According to HSE06-D3(BJ)//r²SCAN+rVV10, the etch step (*Si)2SiF2 + F2(g) → (*Si)SiF3 + *SiF (F2 breaking the Si-Si back bond; once the site has reacted with 1 F2) on Si(111) with one F bonded to every outermost Si atom (surface area of 1.15 nm² per cell) (remark: not checked against measurements; an adsorbed atom ends beneath the surface; an adsorbed atom starts beneath the surface) has a reaction energy (from the separated reactants to the product, at the best site found) of -7.23 eV.
According to r²SCAN+rVV10, the etch step (*O)2SiF(OH) + HF(g) + H2O(g) → (*O)SiF2(OH) + *OH + H2O(g) (HF breaking the Si-O back bond, with H2O as the proton's relay) on OH-terminated α-quartz SiO₂(0001) (9.7 geminal silanols/nm²) (surface area of 1.44 nm² per cell) (remark: the saddle covers only a later part of the step) has a zero-point correction to the activation barrier (from the adsorbed state) of 0.05 eV and a zero-point correction to the transition-state energy (relative to the separated reactants) of 0.23 eV.
According to transition-state theory with Eckart tunneling on PBE0-D3(BJ)//ωB97X-D3(BJ), gas-phase ligand exchange between Nb(CH₃)₃Cl₂ and Si₂H₆ to form NbH(CH₃)₃Cl and SiH₃SiH₂Cl (remark: not checked against measurements) has a log10 of the rate constant in cm³ molecule⁻¹ s⁻¹ (100 °C, high-pressure limit) of -27.5, a log10 of the rate constant in cm³ molecule⁻¹ s⁻¹ (200 °C, high-pressure limit) of -24.7, a log10 of the rate constant in cm³ molecule⁻¹ s⁻¹ (300 °C, high-pressure limit) of -22.9 and a log10 of the rate constant in cm³ molecule⁻¹ s⁻¹ (400 °C, high-pressure limit) of -21.6.
At the HSE06 hybrid DFT level, substitutional N at the O site in a-InGaZnO with In:Ga:Zn = 1:1:2 (at an O position whose bonds measured 1.92 and 1.95 Å to Zn and 2.11 Å to In before the defect was introduced) (remark: a learned potential made the glass; not checked against measurements, and a related check on crystals missed; a single hole may be bound too weakly; one site in one model; includes a lasting rearrangement of the glass) shows a transition level below conduction band (+1/0) of 0.18 eV and a transition level above valence band (+1/0) of 2.30 eV.
At the HSE06 hybrid DFT level, indium on the aluminum site near the interface of a-Al₂O₃ on a-InGaZnO₄ (z = 0.2 Å into a-InGaZnO₄ (z = 0 at interface 1), bonding neighbors: 5 O) (remark: one site in one model; this method missed its lab check) shows a transition level above valence band of amorphous InGaZnO4 (+2/0) of 1.31 eV, a transition level below conduction band of amorphous InGaZnO4 (+2/0) of 1.31 eV, a transition level above valence band of amorphous Al2O3 (+2/0) of 0.93 eV and a transition level below conduction band of amorphous Al2O3 (+2/0) of 4.51 eV.
At the r²SCAN+rVV10 level, a brookite (TiO₂)_8 cell with 1 O missing and 1 Sr occupying Ti positions (energetically preferred among sampled configurations, mechanically free, P1 structure) (remark: not checked against measurements; the brookite cell is partly reconstructed; the brookite cell's phonons weren't tested) shows a mean bond length of Ti of 1.906 Å, an effective coordination number of Ti of 5, a mean bond length of Sr of 2.494 Å and an effective coordination number of Sr of 6.7.
According to r²SCAN+rVV10, the reaction Si2H6(g) → SiH3* + SiH3* (dissociative adsorption) at two bonded surface atoms (bare Ge and bare Ge) on otherwise H-saturated Si(110) (A = 1.25 nm² per surface cell) has a Si-Ge distance at the transition state (a bond that the reaction forms, shorter of two) of 2.57 Å, a Si-Ge distance at the transition state (a bond that the reaction forms, longer of two) of 2.61 Å, a Si-Si distance at the transition state (a bond that the reaction breaks) of 2.54 Å and a lower bound on the transition state's imaginary frequency of 181 cm-1.
According to PBEsol ΔSCF on r²SCAN+rVV10 geometries, a B atom (bonded to 3 Cl) of intact adsorbed BCl3 on bare RuAl(110) surface (coverage = 1.00/nm2) (remark: not checked against measurements; at best metastable, as a reacted form is lower) has a core-level B 1s binding-energy shift (relative to B bonded to 3 Cl in gaseous BCl3, after adding the adsorbate-free surface's work function) of -3.46 eV.
At the scalar-relativistic PBE0 level, the Y–Ru pair (neutral atoms, isolated) (lowest potential curve found, separated-atom asymptote set to zero) (remark: not checked against measurements) shows an interaction energy (1.3 Å apart) of 36.91 eV, an interaction energy (1.4 Å apart) of 20.00 eV, an interaction energy (1.5 Å apart) of 9.572 eV, an interaction energy (1.6 Å apart) of 3.296 eV, an interaction energy (1.8 Å apart) of -2.198 eV and an interaction energy (2 Å apart) of -3.432 eV.
At the LAK on r²SCAN geometries level, a Zn atom (bonded to 4 O at 1.92 to 1.98 Å) in a-InGaZnO (In:Ga:Zn = 2:2:1) (pristine, quenched model 1) (remark: such values missed their lab check; a learned potential made the glass) shows a quadrupole coupling C_Q of ⁶⁷Zn of 13.7 MHz.
According to HSE06+rVV10 on r²SCAN+rVV10 geometries, one Ru atom on free-standing monolayer h-BN with a six-atom hole (one ring) whose 6 rim atoms each carry one H (landing site, 72 atoms in the sheet supercell) has a highest filled level relative to the vacuum (on the atom's side) of -5.22 eV and a lowest empty level relative to the vacuum (on the atom's side) of -1.93 eV.
At the r²SCAN with spin–orbit coupling + Boltzmann transport level, LuRh3B2 in P6/mmm (remark: the same calculation in r2SCAN missed its lab check; the mean free path is too short for Boltzmann transport to be reliable) shows an electron mean free path at 295 K, as ρλ over the phonon-limited resistivity (along a) of 3.51 nm, an electron mean free path at 295 K, as ρλ over the phonon-limited resistivity (along c) of 3.63 nm, a current-weighted electron mean free path at 295 K (along a) of 4.62 nm and a current-weighted electron mean free path at 295 K (along c) of 4.70 nm.
According to HSE06 hybrid DFT, O migration by the interstitial mechanism in wurtzite GaN in P63mc (path: the lowest for long-range travel within one plane, charge 0) (remark: a rival form or path lies close; not checked against measurements) has a migration volume (positive if pressure raises the barrier) of -0.3 Å³, a slope of the migration barrier with tensile biaxial strain in the (001) plane of -127 meV/%, a slope of the migration barrier with tensile strain under uniaxial stress along [100] (minimum over orientations) of -56 meV/% and a slope of the migration barrier with tensile strain under uniaxial stress along [100] (maximum over orientations) of -18 meV/%.
According to LDA on rescaled PBEsol geometries, the (2 1 -3) free surface of Mo1 Si2 (C11b structure, unreconstructed, vicinal to (110)) (remark: not checked against measurements) has a work function of 4.42 eV.
At the r²SCAN+rVV10 level, 1H-WS₂ monolayer, free-standing, with one top-side S point vacancy and one W atom (at its adsorption site for approach from above) shows a Bader charge of W of 0.47 e, a Hirshfeld moment of W of 1.65 μB, a net spin moment of 2 μB, a shortest W-W distance of 2.52 Å and a shortest W-S distance of 2.84 Å.
At the r²SCAN+rVV10//rev-vdW-DF2 level, the reaction Ni(CH2CCH2)(Cp)* → Ni(Cp)* + CH2CCH2* on Si-terminated NiSi2(111) (remark: this method puts whole depositions too far uphill) shows a reaction energy (each species adsorbed separately) of -0.72 eV.
According to r²SCAN-D4//ωB97X-D3(BJ), the H⁻ + B(AsH₃)⁺ ion-pair channel of gas-phase BH(AsH₃) under electron impact (remark: not checked against measurements; a ground state's spin is unsure; a species has a lower, rearranged form; the neutral has a lower form) has a thermochemical threshold energy at 0 K of 10.24 eV.
According to r²SCAN+rVV10, Hf-substituted perovskite BaTiO₃ (7 Hf on Ti sites per 8 formula units) (one quasi-random cell, stress-free, space group Pm-3m, pseudocubic axes a ≤ b ≤ c) (remark: not checked against measurements) has a lattice constant a of 4.143 Å, a lattice constant b of 4.143 Å, a lattice constant c of 4.143 Å, a volume per formula unit of 71.13 Å³ and a mean bond angle at the anions that join octahedra of 180.0 degrees.
According to transition-state theory on r²SCAN+rVV10, one triplet O2 molecule in a-C:H with 36 at.% H (modeled as C₉₆H₅₄) (bottleneck of one supercell, 23-atom C ring, centered 1.54 Å from the nearest atom of the pristine host, shortest guest–host distance 2.02 Å for O···H) (remark: not checked against measurements; the glass is a bond-switching model; the search can miss sites where the gas takes an electron or reacts; the top is approximate, as no saddle converged; uncertain by an order of magnitude or more; a real film may be far more permeable) has a log10 of the permeability in mol/(m s Pa) (that cell's, dilute gas, 200 °C) of -29.2 and a log10 of the permeability in mol/(m s Pa) (that cell's, dilute gas, 400 °C) of -25.0.
According to transition-state theory with Eckart tunneling on PBE0-D3(BJ)//ωB97X-D3(BJ), WF₆ + HCl → WClF₅ + HF (gas-phase protonolysis) (remark: the same calculation in ωB97M-V missed its lab check on rates; part of the path wasn't followed, so the barrier may be higher) has a log10 of the rate constant in cm³ molecule⁻¹ s⁻¹ (100 °C, high-pressure limit) of -26.9, a log10 of the rate constant in cm³ molecule⁻¹ s⁻¹ (200 °C, high-pressure limit) of -23.9, a log10 of the rate constant in cm³ molecule⁻¹ s⁻¹ (300 °C, high-pressure limit) of -21.9 and a log10 of the rate constant in cm³ molecule⁻¹ s⁻¹ (400 °C, high-pressure limit) of -20.5.
At the r²SCAN with HSE06 band edges level, Fe at the Si position (Fe_Si) in Ge1 Si3 in P-4m2, tetragonal (ordered alloy, host site 2g (neighbors: 2 × Si, 2 × Ge, ⟨d⟩ = 2.38 Å), μi = μi(pure element)) (remark: not checked against measurements) shows a formation energy with Fermi level in mid gap of 2.42 eV and a most stable charge with Fermi level in mid gap of 0.00 e.
According to r²SCAN + transition-state theory, H_i in a melt-quenched a-InGaZnO₄ model, dT/dt = -270 K/ps during the quench (sample #4, 168 atoms) (remark: a learned potential made the glass; the activation energy is too high, to judge by measurements) has a log10 of the defect's diffusivity in cm²/s (charge +1, at 100 °C) of -19.9, a log10 of the defect's diffusivity in cm²/s (charge +1, at 200 °C) of -16.1, a log10 of the defect's diffusivity in cm²/s (charge +1, at 300 °C) of -13.6 and a log10 of the defect's diffusivity in cm²/s (charge +1, at 400 °C) of -11.9.
At the r2SCAN meta-GGA level, Al self-diffusion along the Σ11 (332)[1-10] symmetric tilt grain boundary in fcc Al (remark: this method missed its lab check; may depend on the cell's width) shows an activation energy in the easiest direction minus the bulk's of -0.59 eV.
According to LAK on r²SCAN geometries, an O atom (bonded to 3 In; 3.81 Å from the defect) at an O vacancy (charge +2; the missing O was bonded to 4 In; nearest metals In at 2.3 Å, In at 2.4 Å, In at 2.5 Å, In at 2.6 Å and In at 3.6 Å) in a-InGaZnO (In:Ga:Zn = 3:1:1) (remark: such values missed their lab check; a learned potential made the glass) has a quadrupole coupling C_Q of ¹⁷O of -4.14 MHz.